First-principles data

Formula  Symmetry  System  Theory  Result
AgLaOSe  P4/nmm, No. 129  Cd_{Ag}, 1-in-8 replacement  PBEsol  energy of substitution 0.77 eV
VTa₄Ge₃  I4/mcm, No. 140  -  PET-OMAD-S (machine-learned potential)  ΔH_f -0.44 eV per atom